DFT results

## Hf2TaNbC4 [Pmm2, no. 25]
r2SCAN results
formation energy: -0.9 eV per atom

## VMnAs [P4/nmm, no. 129]
PBEsol results
formation energy: -0.3 eV per atom

## In3Al3P5Bi [Cm, no. 8]
r²SCAN+D4 results
formation energy: -0.4 eV per atom

## MgBe2ZnSe4 [P-42m, no. 111]
r2SCAN results
formation energy: -1.0 eV per atom

## Sc3GaO [P63/mmc, no. 194]
r²SCAN+D3(BJ) results
formation energy: -1.7 eV per atom

## AgGa3As2Te2 [P-4m2, no. 115]
r2SCAN results
formation energy: -0.4 eV per atom

## Ga8NP7 [P-4m2, no. 115]
PBEsol results
formation energy: -0.4 eV per atom

## Hg3ZnSe4 [I-42m, no. 121]
revTPSS results
remark: doubtful: it includes the strain energy of another functional's geometry
formation energy: -0.3 eV per atom

## MgY2 [P4/mmm]
MS-B86bl results
formation energy: -0.1 eV per atom

## MgPbCdSnTe4 [P2/m, no. 10]
LDA results
formation energy: -0.4 eV per atom

## half-Heusler LuPtBi [F-43m]
r2SCAN results
formation energy: -1.1 eV per atom

## HfVB2 [Amm2, no. 38]
PBEsol results
formation energy: -0.8 eV per atom

## In5N2PAs2 [R3m, no. 160]
PET-OMAD-S (machine-learned potential) results
formation energy: 0.1 eV per atom

## CrMo2Pt6Zn3 [Cmmm, no. 65]
HSE06 results
remark: not the ground state
formation energy: -0.5 eV per atom

## Ag2GaBSe3S [P1, no. 1]
r²SCAN+D3(BJ) results
formation energy: -0.4 eV per atom

## In2GeCl2Br2 [Immm, no. 71]
LDA results
remark: doubtful: it includes the strain energy of another functional's geometry
formation energy: -0.8 eV per atom